Calculations on the reaction RuCp2 → C10H9Ru* + H* (by C-H scission; RuCp2 = bis(cyclopentadienyl)ruthenium) at a full inhibitor layer of acetic acid (bound by AcOH → C2H3O2* + ½ H2; 7.6 per nm²) on bare Ru(0001) slab (at a gas pressure of 10 Pa, in a 1.57 nm² simulation cell) with transition-state theory on r2SCAN+rVV10 (remark: not checked against measurements; from a constrained structure, not a true saddle; the final products' energy is unknown; the inhibitors move aside, over an unknown barrier; with estimated vibrations) yield a log10 of the net rate per site in s⁻¹ at 150 °C, ignoring competing reactions of -69.4, a log10 of the net rate per site in s⁻¹ at 250 °C, ignoring competing reactions of -56.2 and a log10 of the net rate per site in s⁻¹ at 350 °C, ignoring competing reactions of -47.2.